SrScPd2Al (space group I-4m2), neutral Sr interstitial, supercell of 25 atoms by r2SCAN meta-GGA -> D(E) averaged from about 0.4 eV below to about 0.4 eV above E_F 0.664 states/eV per atom
NbW4S10 (space group Cm), neutral S vacancy (site 3 of 10), 30-atom cell by HSE06+D3(BJ) -> D(E) averaged from about 0.4 eV below to about 0.4 eV above E_F 0.161 states/eV per atom
NbTl2F4 (space group Fmmm) by BEEF-vdW -> D(E) averaged from about 0.4 eV below to about 0.4 eV above E_F 0.682 states/eV per atom
Zr4Bi3 (space group I-43d), neutral Zr interstitial, supercell of 28 atoms by r2SCAN meta-GGA -> D(E) averaged from about 0.4 eV below to about 0.4 eV above E_F 0.661 states/eV per atom
Mg3TiNi4 (space group P4/mmm), substitutional Fe on the Ni site (9-fold site), 1 of 16 replaced by r2SCAN meta-GGA -> D(E) averaged from about 0.4 eV below to about 0.4 eV above E_F 0.561 states/eV per atom
Mg4La5Al (space group P4/mmm), neutral Mg-on-Al antisite defect, supercell of 40 atoms by r²SCAN+D3(BJ)-ATM+SOC -> D(E) averaged from about 0.4 eV below to about 0.4 eV above E_F 0.942 states/eV per atom
TcF2Cl2 (space group Cmmm), neutral Tc vacancy defect, supercell of 30 atoms by HISS -> D(E) averaged from about 0.4 eV below to about 0.4 eV above E_F 0.274 states/eV per atom
Y5Ir2Pb (space group Fmmm) by HISS -> D(E) averaged from about 0.4 eV below to about 0.4 eV above E_F 0.718 states/eV per atom
MgGa3 (space group Pm-3m) by HSE12s (remark: doubtful) -> D(E) averaged from about 0.4 eV below to about 0.4 eV above E_F 0.371 states/eV per atom
A15 Mo3Ge (space group Pm-3n), As substituting for Mo, 1 in 24 by r2SCAN meta-GGA -> D(E) averaged from about 0.4 eV below to about 0.4 eV above E_F 0.499 states/eV per atom
Ti15AgC16 (space group Im-3m) by BLYP -> D(E) averaged from about 0.4 eV below to about 0.4 eV above E_F 0.208 states/eV per atom
Mg2Au2Ag (space group P4/mbm), In substituting for Ag, 1 in 8 by DFT-LDA -> D(E) averaged from about 0.4 eV below to about 0.4 eV above E_F 0.293 states/eV per atom
Zr4Pd2Bi3Sb3 (space group Fmm2) by HSE06 hybrid DFT -> D(E) averaged from about 0.4 eV below to about 0.4 eV above E_F 0.436 states/eV per atom
Nb6PtAg (space group Pm-3), substitutional Au on the Ag site, 1 of 4 replaced by SG4 -> D(E) averaged from about 0.4 eV below to about 0.4 eV above E_F 1.059 states/eV per atom
Mg6ZnGa (space group Fmmm) by DFT (PBEsol) (remark: doubtful: it relaxed to a cell whose proportions differ from the given one's by over 8%) -> D(E) averaged from about 0.4 eV below to about 0.4 eV above E_F 0.394 states/eV per atom
TaMoS2Te2 (space group Pm), neutral Mo interstitial, supercell of 24 atoms by HSE06 hybrid DFT (remark: doubtful: the cells may differ in a second way, such as a distortion that only some of them made, so their differences needn't come from the stated change) -> D(E) averaged from about 0.4 eV below to about 0.4 eV above E_F 0.287 states/eV per atom
GaAl5N3As3 (space group P1), neutral Al vacancy defect (next to 5 As), supercell of 24 atoms by r²SCAN+D3(BJ) -> D(E) averaged from about 0.4 eV below to about 0.4 eV above E_F 0.192 states/eV per atom
CdSn7O8 (space group P4mm) by r²SCAN+rVV10 -> D(E) averaged from about 0.4 eV below to about 0.4 eV above E_F 0.131 states/eV per atom
Ta3AlC2 MAX phase, substitutional Hg on the Al site, 12.5% Hg doping by r2SCAN meta-GGA -> D(E) averaged from about 0.4 eV below to about 0.4 eV above E_F 0.240 states/eV per atom
ZrTi6N7 (space group I4/mmm) by r²SCAN+SOC -> D(E) averaged from about 0.4 eV below to about 0.4 eV above E_F 0.415 states/eV per atom
antiperovskite Sc3InN (space group Pm-3m), P substituting for N, 1 in 8 by r²SCAN+SOC -> D(E) averaged from about 0.4 eV below to about 0.4 eV above E_F 0.470 states/eV per atom
CaNiSb2 (space group P4/nmm), neutral Sb vacancy (4-fold site), 32-atom cell by BLYP -> D(E) averaged from about 0.4 eV below to about 0.4 eV above E_F 0.602 states/eV per atom
CoCuAgAl2 (space group Cmcm) by r2SCAN meta-GGA -> D(E) averaged from about 0.4 eV below to about 0.4 eV above E_F 0.439 states/eV per atom, spin polarisation of the electronic states near the Fermi level -25.41 %, largest local magnetic moment (spin contribution) 2.026 μB, enthalpy of mixing ΔH_mix from the I4/mmm end members CoCu2Al2 and CoAg2Al2 37.48 meV per atom
HfZr2Co4Si4 (space group Imm2) by r2SCAN meta-GGA -> D(E) averaged from about 0.4 eV below to about 0.4 eV above E_F 0.636 states/eV per atom, enthalpy of mixing ΔH_mix from the Immm end members Hf3Co4Si4 and Zr3Co4Si4 -7.820 meV per atom